Simulation summary

MgTi₂Rh in P4mm, P = 6 GPa; r²SCAN; unit-cell parameter a: 3.025 Å; lattice constant c: 6.869 Å; crystallographic density D_x: 5.889 g cm⁻³; mean nearest-neighbour distance: 2.648 Å; mean radius of the first coordination shell around the titanium site: 2.904 Å
Mg2STe in I-42d, at 2 GPa; r²SCAN; unit-cell parameter a: 5.989 Å; lattice constant c: 11.84 Å; crystallographic density D_x: 3.258 g cm⁻³; mean nearest-neighbour distance: 2.516 Å; min. Te–1NN distance: 2.745 Å; maximum first-shell Te–neighbour separation r_max: 2.745 Å